Task: estimate the G₀W₀@r2SCAN (with r2SCAN's spin-orbit coupling added) result for ordered In₀.₅Al₀.₅N (Pna2₁).
Answer: minimum vertical band gap from one-shot GW with spin-orbit coupling 3.11 eV and calculated ΔE_g (direct minus fundamental, SOC-corrected G0W0) 0.00 eV